Calculated properties

trigonal VPbTlBr6 (#149) by r²SCAN+U+rVV10 => magnetization M 0.2 μ_B/atom
monoclinic Pb3SBr4 (#11) by r²SCAN+rVV10 => formation energy from the elements -1.0 eV per atom
monoclinic Pu3AgK4S8 (#12) by r²SCAN+rVV10 => magnitude of ms(Pu) with SOC 4.10 μ_B, total spin mag. moment incl. SO coupling 12.56 μB per formula unit
trigonal La2PI2 (#164) by r²SCAN+rVV10 => unscreened plasma energy of the conduction electrons 2.68 eV, lowest unscreened intraband plasma energy over electric-field directions 0.46 eV, energy of the lowest plasmon mode 1.31 eV, onset of interband transitions 0.71 eV, width of the transparency window above the plasmon 0.31 eV, solar absorptance αs (opaque) 72 %
triclinic AlKH4P4O14 (#2) by r²SCAN+rVV10 => C44 38.3 GPa, C55 45.6 GPa, C66 26.4 GPa, C14 4.4 GPa, C15 -13.6 GPa, C16 -7.7 GPa
monoclinic SnPdAs2 (#12) by DFT (r2SCAN) => ρ × λ (worst axis) 28.6 ×10⁻¹⁶ Ω m²
orthorhombic ZnAu2Ca (#62) by DFT (r2SCAN) => N(EF) including spin-orbit coupling 0.37 per eV per atom
tetragonal Zn3CoHf4 (#123) by DFT (r2SCAN) => d ln μ/d ln V of the magnetic moment μ 1.32, bulk modulus 129 GPa
Ba3In2O4S2 (I4/mmm) by DFT (r2SCAN) => magnitude of the O quadrupole coupling constant 6.39 MHz, highest ν_NQR(O) 1.88 MHz, principal component of the electric field gradient at the sulfur site 9.50 ×10²¹ V/m², S quadrupolar asymmetry parameter ηQ 0.00, magnitude of the S quadrupole coupling constant 15.9 MHz, highest ν_NQR(S) 7.97 MHz
tetragonal IrNi4La2Ge3 (#115) by DFT (r2SCAN) => formation energy from the elements -0.6 eV per atom
rhombohedral PbAg2SrCl6 (#148) by r²SCAN+rVV10 => cell volume per atom 28 Å^3/atom
SrPd2GaGe (P4/nmm) by DFT (r2SCAN) => ρ × λ (worst axis) 21.3 ×10⁻¹⁶ Ω m²
orthorhombic TlCdZrMg (#47) by DFT (r2SCAN) => Im ε_inter at ħω = 3 eV 16, Im ε_inter at ħω = 5 eV 11
Na5CeO5 (C2/m) by DFT (r2SCAN) => ρ × λ (worst axis) 72.7 ×10⁻¹⁶ Ω m², current spin polarization -99 %
CoNi14Pt (Amm2) by DFT (r2SCAN) => magnitude of ms(Co) with SOC 2.05 μ_B, magnitude of ms(Pt) with SOC 0.38 μ_B, total spin mag. moment incl. SO coupling 12.82 μB per formula unit
hexagonal ZnRh3CaSi (#187) by DFT (r2SCAN) => number of electrons in occupied 4d states per Rh atom 8.6, centroid of the occupied Rh 4d PDOS (EF = 0) -2.27 eV, number of electrons in occupied 3d states per Zn atom 9.9, centroid of the occupied Zn 3d PDOS (EF = 0) -7.09 eV, number of electrons in occupied 3p states per Si atom 2.7, centroid of the occupied Si 3p PDOS (EF = 0) -3.95 eV
rhombohedral Pd4La3 (#148) by DFT (r2SCAN) => cell volume per atom 24 Å^3/atom
hexagonal FeTmO3 (#185) by r²SCAN+U => formation energy from the elements -2.9 eV per atom
Ni6RhZn (Fmmm) by DFT (r2SCAN) => unscreened plasma energy of the conduction electrons 4.85 eV, lowest unscreened intraband plasma energy over electric-field directions 4.75 eV, plasmonic quality factor −ε1/ε2 at 633 nm 0.60, solar absorptance αs (opaque) 28 %, fraction of daylight transmitted by a 10-nm-thick film 20 %, width of the energy range where the principal components of Re ε differ in sign 0.00 eV
Mn2Al (Cmcm) by DFT (r2SCAN) => Im ε_inter at ħω = 0.5 eV 36, Im ε_inter at ħω = 0.75 eV 30, Im ε_inter at ħω = 1 eV 32, Im ε_inter at ħω = 1.25 eV 23, Im ε_inter at ħω = 1.5 eV 20, Im ε_inter at ħω = 2 eV 19
K2MgNpSe4 (P2/m) by r²SCAN+rVV10 => density of states effective mass for electrons 14 mₑ, conduction-band effective DOS at room temperature 1.4e+21 per cm³, energy offset of the next same-spin conduction band 0.03 eV, effective mass of holes 2.0 mₑ, hole DOS effective mass 4.4 mₑ, Nv at room temperature 2.4e+20 per cm³
monoclinic Zn2Cu4Sr3 (#12) by DFT (r2SCAN) => C44 19.6 GPa, C55 17.9 GPa, C66 18.7 GPa, C15 -6.3 GPa, C25 -5.4 GPa, C35 -6.6 GPa
tetragonal W3Ta2Ti (#123) by DFT (r2SCAN) => N(EF) including spin-orbit coupling 1.06 per eV per atom, binding energy per atom relative to free atoms (SOC included) 7.09 eV per atom
C10H4O9Sr2 (C2/c) by r²SCAN+rVV10 => band gap pressure coefficient -32.5 meV/GPa, theoretical change in band gap per unit volumetric strain 1.59 eV, theoretical hydrostatic deformation potential of the lowest direct gap (dE/d ln V) 1.54 eV, bulk modulus 48.8 GPa